Computed values

Crystal  Symmetry  Functional  Fermi-level DOS including spin-orbit effects [per eV per atom]
Y2In2AlSn3  Pmmm  DFT (r2SCAN)  0.42